| Compound | Space group | Theory | Remark | Result | measured |
|---|---|---|---|---|---|
| CuNb2C MAX phase | - | r2SCAN | - | formation energy -0.24 eV per atom | - |
| PdBeS2 | P-4m2, #115 | HSE06 | - | calculated band gap 1.94 eV | - |
| In2PO2N | Cmc2_1, #36 | r²SCAN with independent particles and HSE06's gap, where absorption reaches 1 per μm | 0.46 eV above the gap | photon energy at which absorption reaches 1 per μm 1.71 eV | - |
| Zn2PdMg | Fm-3m, #225 | r2SCAN | - | net magnetic moment 0.00 μB per atom | - |
| MgCs3I5 | I4/mcm, #140 | r²SCAN+rVV10 | - | change of the mean refractive index with pressure 58.47 10⁻³ per GPa; largest stress-optic coefficient 12.4 per TPa; largest acousto-optic figure of merit for longitudinal sound 59.03 10⁻¹⁵ s³/kg; largest Brillouin figure n⁷p²/ρv 353.5 10⁻⁹ m² s/kg | - |
| NaSi2N3 | Cmc21 | r²SCAN+rVV10 | - | density-of-states mass of the electrons 0.41 mₑ; electron mass in the lightest direction 0.39 mₑ; electron mass in the heaviest direction 0.44 mₑ; electrons' distance to the next band at their edge 0.75 eV; density-of-states mass of the holes 3.34 mₑ; hole mass in the lightest direction 0.92 mₑ | - |
| Li7Na2As3 | P4/mmm, #123 | r2SCAN | - | net magnetic moment 0.00 μB per atom | - |
| Os2TaHf | Fm-3m, #225 | r2SCAN | - | density 18.70 g/cm³; energy above competing phases 77 meV/atom; cohesive energy 8.14 eV/atom; states at Fermi level 0.76 per eV per atom | - |
| TeO2 | Pmc2_1, #26 | r²SCAN, of the electrons alone | - | birefringence 0.218; refractive index 2.188 | TeO2 (phase not stated): refractive index = 2.279 (linear index); TeO2 (tellurite, Pbca): size of the birefringence = 0.35 (single crystal, at 671 nm) |
| Na2GeS3 | Cmc2_1, #36 | r²SCAN, for one domain at 0 K | - | size of the longitudinal piezoelectric coefficient d along c 10.0 pC/N | - |
| Rb2(CO2)2(C2O4) | C2/m | HSE06 | without LO-TO splitting | highest zone-center phonon frequency 2427 cm⁻¹ | - |
| HgCsCl3 | P4/mbm, #127 | r²SCAN+rVV10 | - | density 4.85 g/cm³; energy above competing phases -8 meV/atom; cohesive energy 2.59 eV/atom | - |